r²SCAN50 run on Ni2LaO4 (space group C2/c), Zr_La defect, 1 in 4 finished: calculated width of the largest electronic gap close to EF = 3.652 eV, calculated E_LUMO − E_HOMO = 3.652 eV, total magnetic moment per cell = 3 μB, largest atomic spin magnetic moment = 1.265 μB
DD-r²SCANH run on Al5GaP5As (space group Pm), Sb_P defect (site 3 of 5), 1 in 10 finished: calculated width of the largest electronic gap close to EF = 1.952 eV, calculated E_LUMO − E_HOMO = 1.952 eV